First-principles data

| compound | symmetry | system | theory | spin polarization near EF [%] | largest single-site spin moment (m_max) [μB] |
|---|---|---|---|---|---|
| Nb2Co3Cu | R-3m | neutral Cu vacancy, 24-atom cell | DFT-r2SCAN | -1.63 | 1.749 |
| EuAuAs | P63/mmc | - | DFT-PBEsol | 97.33 | 6.836 |